Task: estimate the HSE result for an O vacancy with added S near the interface of amorphous SiO2 on amorphous InGaZnO4 (model 2) (0.4 Å into the amorphous SiO2 from interface 1) (remark: one site in one model; includes a wider rearrangement of the stack; the defect moves or rebonds away from this site; not checked against measurements).
Answer: S binding energy at fixed charge state q = +2 (free-atom reference, positive = bound) 3.55 eV and dissociation energy for release of a free S atom, EF = E_VBM of a-InGaZnO₄ 4.51 eV

Q: What does r²SCAN give for the Ti_Rh + H_i defect complex in Rh (Fm-3m) (108-site supercell) (remark: not checked against measurements)?
A: The Eb of the most stable configuration found (Eb > 0 for attraction) is 0.043 eV.

Task: estimate the HSE06 on r2SCAN geometries result for a Zn atom (neighbours O at 1.91, 1.94, 1.98 and 2.02 Å; nearest metal Zn at 2.94 Å; 4.19 Å from the defect) at an O vacancy (charge +1; the missing O was bonded to 2 Ga and 2 Zn; nearest metals Zn at 1.8 Å, Zn at 1.8 Å, Ga at 2.1 Å, Ga at 2.4 Å and Ga at 3.5 Å) in amorphous Ga-Zn oxide (Ga:Zn = 2:1) (remark: a learned potential made the glass; this form is never the stable one in HSE06).
Answer: local s spin magnetization inside the PAW sphere 0.006 electrons, p-projected spin density integrated over the atomic PAW sphere 0.004 electrons and spin-up minus spin-down d occupation in the atom's PAW sphere 0.000 electrons

Q: What does HSE06 on r2SCAN geometries give for an O atom (bonded to 2 Ga and 1 Zn at 1.83 to 2.04 Å) in amorphous Ga-Zn oxide (Ga:Zn = 1:2) (defect-free, quenched sample 4) (remark: such values missed their lab check; a learned potential made the glass; the sign means little, as η is near 1)?
A: The ¹⁷O QCC (C_Q) is -4.67 MHz.

Task: estimate the r2SCAN+rVV10 result for a single layer of SnS-type PbSnSSe with Sn and S in the upper sublayer and Pb and Se in the lower sublayer (relaxed from a polar start) (remark: not checked against measurements; another form is lower than the polar one).
Answer: Pb–S bond length at 5-coordinated Pb 2.66 angstrom, shortest Pb–Se interatomic distance for Pb with 5 neighbours 2.94 angstrom, longest Pb-Se distance for 5-coordinate Pb 3.16 angstrom, shortest Sn–S interatomic distance for Sn with 5 neighbours 2.71 angstrom, longest Sn-S distance for 5-coordinate Sn 3.43 angstrom and Sn–Se bond length at 5-coordinated Sn 2.71 angstrom

Q: What does PBE0-D3(BJ)//ωB97X-D3(BJ) give for the gas-phase protolysis Ir(CH3O)2F4 + CH3OH → Ir(CH3O)3F3 + HF (remark: the same calculation in ωB97M-V missed its lab check on transition metals' reaction enthalpies; strong spin-orbit coupling is left out)?
A: The H(products) − H(reactants) at 298 K is -30.3 kJ mol⁻¹.

Q: What does CCSD(T)//ωB97X-D3(BJ) give for the gas-phase dissociative electron attachment e⁻ + TiCp(OMe) → Ti(OMe) + Cp⁻ (remark: not checked against measurements; a ground state's spin is unsure)?
A: The 0 K thermochemical limit for the reaction is 3.09 eV.

Q: What does r2SCAN ΔSCF on r2SCAN+rVV10 geometries give for a C atom (in CH3; bonded to 3 H, and to Si of the surface) of the adsorbed product of the step AlMe2(OiPr) → AlMe(OiPr)* + Me* on bare β-Si3N4(0001) (coverage 0.67 per nm²) (remark: not checked against measurements; the surface is metastable, as it has a lower form; the product may have lower forms)?
A: The shift in C 1s binding energy from that of C bonded to 3 H and Al in dimethylaluminum isopropoxide (DMAI) vapor is -0.60 eV, the initial-state part of the C 1s shift (relative to C bonded to 3 H and Al in gaseous AlMe2(OiPr)) is 0.62 eV and the final-state (screening) component of the C 1s core-level shift relative to C bonded to 3 H and one Al neighbour in gaseous dimethylaluminium isopropoxide is -1.22 eV.

Task: estimate the rev-vdW-DF2 result for an ordered monolayer of the sulfonic acid C8H18O3S (R-SO3H → RSO3* + H*, R = octyl, H* on a surface anion) on bare GeO₂(110) in the rutile structure (3.74 molecules per nm², 2 per cell) (remark: this kind of calculation missed its lab check; sensitive to the slab's thickness).
Answer: height of the monolayer's topmost atom above that of the uncoated surface, excluding hydrogen atoms 9.2 angstrom

Q: What does HSE06-D3(BJ)//r2SCAN+rVV10 give for the reaction Ga(CH3)3(g) + H* → Ga(CH3)2* + CH4(g) (exchange with a surface group; the two bonds swap partners) at a surface Ge atom next to Si on H-passivated Si(001)-2×1 (2.36 nm² cell) (remark: not checked against measurements)?
A: The ΔE‡ relative to the adsorbed reactants is 0.90 eV, the relative energy of the TS (separated reactants = 0) is 0.36 eV, the reverse activation barrier Ea,r with respect to the adsorbed products is 1.78 eV and the largest energy rise from any state to any later state along the reaction coordinate, including product desorption is 0.90 eV.

Task: estimate the DD-PBE0 on HSE06 geometries result for O replacing N adjacent to O replacing N (ON–ON) in h-BN (P6₃/mmc) (at the measured lattice, charge +1, spin 1/2, about Cs symmetry, nucleus: N with 3 B at 1.42 to 1.46 Å, 2.89 Å from the atom with the most spin, mean of 2 alike).
Answer: isotropic part of the nitrogen-14 hyperfine tensor 0.29 MHz, ¹⁴N anisotropic hyperfine constant b (A∥ = a + 2b) -0.13 MHz, ¹⁴N NQCC 0.33 MHz and site spin magnetisation (Voronoi-cell integration) 0.003 electrons

Task: estimate the B2GP-PLYP-D3(BJ)//ωB97X-D3(BJ) result for the gas-phase dissociative electron attachment e⁻ + Pd(MeCp)(allyl) → Pd(allyl)⁻ (rearranged) + MeCp (remark: not checked against measurements).
Answer: 0 K thermochemical limit for the reaction 2.37 eV

Task: estimate the r²SCAN result for Se-doped 4H-SiC (P6₃mc, 1.56% of C sites substituted, 7.6×10²⁰ cm⁻³) (periodic array of neutral dopants, site beside 4 Si (hexagonal), at the undoped r2SCAN lattice, site symmetry m, no spin-orbit coupling) (remark: not checked against measurements; another form is close in energy, and other methods may prefer it).
Answer: E(lowest split CBM level, doped) − E_CBM(undoped) -0.912 eV, spectral weight of the lowest level of the split conduction band edge 13 %, ΔEC on doping, 2nd-lowest sublevel of the split edge -0.087 eV, spectral weight carried by the second-lowest level arising from the conduction-band-edge splitting 16 %, energy shift upon doping of the third-lowest level of the split conduction band minimum -0.021 eV and spectral weight of the third-lowest CBM-derived level 59 %

Task: estimate the HSE result for interstitial hydrogen in amorphous indium tin zinc oxide (In:Sn:Zn = 1:1:1) (mean over sites) (remark: a learned potential made the glass; not checked against measurements; leaves out levels buried in the valence band, so may be too shallow; some of its traps are shallow in r2SCAN, and may ionise in a larger cell).
Answer: filled KS level relative to the conduction band edge, charge state -1, as a hydroxyl next to two trapped electrons -0.67 eV

Task: estimate the PBEsol on r2SCAN geometries result for Ta substituted at the Nb position in non-crystalline Ni₆₀Nb₄₀ (mean over sites) (remark: not checked against measurements; a learned potential made the glass; only 2 sites gave a value; sites were chosen for an easy hop of the host's atom).
Answer: binding energy of the solute–V_Nb pair at neighbouring sites (positive = bound) 0.00 eV and vacancy-mediated migration barrier into an adjacent Nb vacancy 0.97 eV

Task: estimate the HSE result for Mg replacing Si adjacent to Mg replacing Si (MgSi–MgSi) in 4H-SiC (4H polytype, charge -1, spin 3/2, on the hexagonal site of Si and the quasi-cubic site of Si, about C1 symmetry, nucleus: Si with 4 C at 1.81 to 1.89 Å, 3.89 Å from the atom with the most spin).
Answer: site spin magnetisation (Voronoi-cell integration) 0.003 electrons, integrated s spin density inside the atomic PAW sphere -0.004 electrons, p-projected spin magnetization within the atom's PAW sphere -0.005 electrons and atomic d spin population ρd (PAW sphere) 0.011 electrons

Q: What does HSE06 on r2SCAN geometries give for an In atom (bonded to 4 O; to 5 O without the defect; 2.54 Å from the defect) at an O vacancy (charge +2; the missing O was bonded to 3 In; nearest metals In at 2.4 Å, In at 2.5 Å, In at 3.0 Å, Zn at 3.1 Å and In at 3.2 Å) in amorphous In-Ga-Zn oxide (In:Ga:Zn = 3:1:1) (remark: such values missed their lab check, which had only other elements; a learned potential made the glass)?
A: The C_Q (e²qQ/h) of ¹¹⁵In is 211 MHz.

Q: What does r2SCAN molecular dynamics give for one impact of a neutral 5 eV F atom on amorphous SiO₂ with 1.4 free OH groups per nm² (incident along the normal, aimed at a point 0.1 Å from the highest Si atom, on a line that passes 1.28 Å from O at the top and 1.96 Å from H 0.1 Å above the top, slab at 0 K, depths below the host's highest atom, negative above it) (remark: the total energy wasn't well conserved; one trajectory, not a mean; a learned potential made the glass)?
A: The rise in potential energy 85 fs into the simulation is 2.14 eV, the rise in potential energy 125.5 fs into the simulation is 1.77 eV, the rise in potential energy 184.7 fs into the simulation is 1.44 eV, the rise in potential energy 263.8 fs into the simulation is 0.73 eV, the rise in potential energy 304.3 fs into the simulation is 0.93 eV and the rise in potential energy 385.3 fs into the simulation is 0.44 eV.

Task: estimate the r²SCAN result for an ordered alloy with Zr substituting for 1 of 16 W atoms in W (Im-3m) (neutral W15Zr cell of symmetry Pm-3m, in tension along [100], other stresses relaxed).
Answer: strain perpendicular to both the pulling direction and [010] at 1% axial extension -0.3 %, strain perpendicular to both the pulling direction and [010] at 2.5% axial extension -0.6 %, strain perpendicular to both the pulling direction and [010] at 5% axial extension -1.3 %, strain perpendicular to both the pulling direction and [010] at 7.5% axial extension -2.0 %, strain perpendicular to both the pulling direction and [010] at 10% axial extension -2.7 % and strain perpendicular to both the pulling direction and [010] at 12.5% axial extension -3.4 %

Q: What does LDA + Kubo-Greenwood on PBEsol geometries give for randomly placed Ga atoms on Ir sites in Ir (Fm-3m) (12.0 per 100 lattice sites, atoms at rest, averaged over directions)?
A: The residual (zero-temperature) resistivity is 50.6 micro-ohm cm and the specific residual resistivity of the defects ρ0/c is 4.2 μΩ cm per % of sites.

Q: What does r²SCAN give for S replacing N adjacent to Cd replacing Ga (SN–CdGa) in gallium nitride (GaN) (charge 0, atom: Ga with 3 N at 1.91 to 1.92 Å and 1 S at 2.22 Å, 2.2 Å from the defect)?
A: The ground-state q_Bader(Ga) is 1.55 e and the Ga Bader charge variation ΔQ with respect to the perfect lattice is -0.06 e.

Q: What does HSE give for Y replacing Hf adjacent to Ti replacing Hf (YHf–TiHf) in monoclinic HfO₂ (charge 0, spin 1/2, about C1 symmetry, nucleus: O with 3 Hf at 2.16 to 2.19 Å and 1 O at 2.26 Å, with the most spin) (remark: a lower, rearranged state exists)?
A: The Fermi contact hyperfine coupling a_iso of ¹⁷O is -57.2 MHz, the ¹⁷O anisotropic HFCC A_aniso (A∥ = A_iso + 2A_aniso) is -105 MHz, the ¹⁷O CQ is -10.7 MHz, the asymmetry parameter η is 0.11, the site spin magnetisation (Voronoi-cell integration) is 0.659 electrons and the integrated s spin density inside the atomic PAW sphere is 0.012 electrons.

Task: estimate the PBEsol on HSE06 geometries result for Y replacing Zr adjacent to N replacing O (YZr–NO) in zircon-type ZrSiO₄ (charge 0, spin 1, about Cs symmetry, nucleus: Zr with 7 O at 2.06 to 2.30 Å and 1 N at 2.26 Å, 2.26 Å from the atom with the most spin) (remark: the isotropic part is numerically unsure by about 3 MHz; the isotropic part lacks core polarization).
Answer: ⁹¹Zr Fermi contact term A_iso 8.36 MHz

Task: estimate the HSE06 on r2SCAN geometries result for a Ga atom (bonded to 4 O; 3.12 Å from the defect) at interstitial H (charge +1; as a hydroxyl; nearest metals Ga at 2.4 Å, Zn at 2.5 Å, Ga at 3.1 Å, Ga at 3.2 Å and Ga at 3.3 Å) in amorphous In-Ga-Zn-O (In:Ga:Zn = 1:4:1) (remark: such values missed their lab check; a learned potential made the glass; includes a lasting rearrangement of the glass).
Answer: quadrupole interaction constant C_Q of the ⁷¹Ga nucleus -19.0 MHz